DFT results

According to DFT-HSE06, tetragonal ZnIn2SnSb4 [I-42m, no. 121] has a HSE06 minimum same-k energy spacing from the lowest conduction band to the next near the conduction band minimum (up to 5 eV) of 1.17 eV.
According to DFT-HSE06, rhombohedral KRuF6 [R-3m, no. 166] has a maximum phonon frequency ω_max at Γ (HSE06, no NAC) of 675 cm⁻¹, an absolute Raman efficiency of the dominant line above 50 cm⁻¹ at the HSE06 level of 90.7 10⁻⁹ per cm and steradian, a sum of HSE06 scattering efficiencies of all Raman peaks above 50 cm⁻¹ excluding longitudinal optical phonons of 211.5 10⁻⁹ per cm and steradian and a fraction of the total integrated Raman intensity in the strongest peak (HSE06) of 43 %.
According to DFT-r2SCAN, Ca2MgSi2O7 [P-421m] has a D_calc of 2.97 g cm⁻³, a decomposition energy ΔE_d (compound minus competing phases) of 21 meV/atom and a cohesive energy per atom of 6.15 eV per atom. Experimentally, it has a density of 2.938 g/cm³ (akermanite, tetragonal, 298 K).
According to HSE06 with spin-orbit coupling, rhombohedral SnP2Se6 [R3, no. 146] has a difference between the minimum direct gap and the fundamental gap (HSE06+SOC) of 0.09 eV, a valley splitting at the valence band maximum (HSE06) of 31 meV and a Rashba character of the spin texture around the conduction band minimum in HSE06 of 17 %.
According to DFT-r2SCAN, orthorhombic V4SiN3 [Cmcm, no. 63] has a net magnetization of 0.00 μB/atom.
According to DFT-r2SCAN, triclinic AuIn3O6 [P-1, no. 2] has an average volume per atom of 12.4 Å3/atom.
At the DFT-r2SCAN level, tetragonal Na8BeAl4Si7O24Cl2 [P-4, no. 81] shows a D_calc of 2.32 g cm⁻³, a decomposition energy ΔE_d (compound minus competing phases) of 9 meV/atom and a cohesive energy per atom of 5.70 eV per atom.
At the DFT-r2SCAN level, cubic La3YO6 [Ia-3, no. 206] (temperature: 300) shows a largest principal value of the r2SCAN BTE lattice thermal conductivity tensor at room temperature of 6.44 W/mK, an average LTC at room temperature excluding isotope scattering, from r2SCAN Boltzmann transport calculations of 6.44 W/mK, a four-phonon contribution to the total scattering rate of heat-carrying phonons at room temperature (BTE, r2SCAN) of 2.5 %, a r2SCAN BTE mean free path Λ_50 at 50% thermal conductivity accumulation at room temperature of 87.3 nm, a κ_L along a at room temperature (BTE, r2SCAN) of 6.44 W/mK and a component of the lattice thermal conductivity tensor along b at room temperature (DFT-r2SCAN, BTE) of 6.44 W/mK.
At the DFT-PBEsol level, beta-NaFeO2-type LiGaSe2 (temperature: 300) shows a c-axis lattice thermal conductivity at room temperature (BTE, PBEsol) of 5.69 W/mK.
At the DFT-r2SCAN level, rhombohedral Ba3Lu4O9 (01-12) [R3, no. 146] shows a γ_surf of 0.98 J/m^2.
At the DFT-r2SCAN level, triclinic Sr4SnN4 (-113) [P-1, no. 2] shows a γ_surf of 0.79 J/m^2.
At the DFT-HSE06 level, monoclinic Li2TiO3 [C2/m, no. 12] shows a computed E_g^dir of 4.78 eV.
At the DFT-r2SCAN level, the (111) surface of L12 Cu3Au [Pm-3m] shows a work function φ of 4.89 eV.
At the Eliashberg theory (on r2SCAN's linear response, with PBEsol's spin-orbit correction) level, monoclinic Nb2Te2S [P21/m, no. 11] shows an electron–phonon coupling constant times mean square phonon energy of 181 meV² and a logarithmic moment ω_log of the Eliashberg spectral function at the r2SCAN level, after any spin-orbit correction of 12.2 meV.
At the DFT-r2SCAN level, triclinic Bi6CoO12 [P-1, no. 2] shows a formation energy per atom of -1.12 eV per atom.
At the DFT-PBEsol level, orthorhombic BaPtAs2 [Cmcm, no. 63] shows an electrical resistivity of a square nanowire 8 nm wide at room temperature of 32.7 micro-ohm cm.
According to DFT-r2SCAN, RbCuHfSe3 [P21/m] has a net magnetization of 0.00 μB/atom.
According to r2SCAN+rVV10, orthorhombic Hf3SnO8 [Immm, no. 71] has a B_0 of 226 GPa.
At the DFT-r2SCAN level, hexagonal Co3Ni (30-31) [P63/mmc, no. 194] shows a γ_surf of 2.60 J/m^2.
According to Meep, on r2SCAN with the gap of HSE06, monoclinic SrCaYRuO6 [Pc, no. 7] has a wire-grid polarizer extinction ratio at 365 nm of 5.3 dB and a transmission of the wire grid at 365 nm of 83 %.
According to phonons alone in r2SCAN, at 300 K, orthorhombic SmPdGa [Pnma, no. 62] has an electron MFP at room temperature of 3.36 nm and a r2SCAN electron-phonon resistivity at room temperature, SOC-corrected where applicable of 61.21 micro-ohm cm.
At the r2SCAN+U level, orthorhombic Zn2Ni11O13 [Immm, no. 71] shows a net magnetization of 0.00 μB/atom.
At the r2SCAN+rVV10 level, orthorhombic Hf2Sn (210) [Pnma, no. 62] shows a work function φ of 4.31 eV.
According to Boltzmann equation in r2SCAN, In2GeSe [I-42d] has a Wigner coherence term as a fraction of the total lattice thermal conductivity at room temperature (r2SCAN, Boltzmann transport) of 1.86 %, a lattice thermal conductivity anisotropy κ_max/κ_min at room temperature (r2SCAN) of 1.03, a smallest principal value of the lattice thermal conductivity tensor at room temperature calculated with the r²SCAN functional of 5.99 W/mK, a mean phonon Γ/ω (r2SCAN, 300 K) of 1.5 % and a mean κ_lat at room temperature obtained by solving the phonon Boltzmann equation with r2SCAN force constants of 6.13 W/mK.